Computed values

crystal & case & theory & remark & C 1s core-level binding energy (CLBE, from the surface's pre-adsorption vacuum level, aligned to one measured peak) [eV] \\
\hline
fluorinated (001) surface of monoclinic HfO$_2$ with a bridging F coverage of 7.6 nm⁻² & C atom (bonded to H, 2 C and Ru, and to Hf of the surface) of intact adsorbed Ru(EtCp)2, 0.95 nm⁻² coverage & PBEsol ΔSCF on r2SCAN+rVV10 geometries & its lab check passed, but had no case like this; one of several forms of this termination; the surface is metastable, as it has a lower form & 289.84 \\